monoclinic Ca2NiCoSi4O12 in C2 was studied in r²SCAN+U, where its highest spin moment in any atom-centred sphere equals 2.63 Bohr magnetons. tetragonal CaCuF4 in I41/a was studied in r²SCAN+U, where its highest spin moment in any atom-centred sphere equals 0.80 Bohr magnetons. Within r²SCAN+rVV10, CsFeS2 in Immm is found to have a highest spin moment in any atom-centred sphere of 3.24 Bohr magnetons. Within r2SCAN, tetragonal La2MnPd4As3 in P-4m2 is found to have a highest spin moment in any atom-centred sphere of 4.11 Bohr magnetons.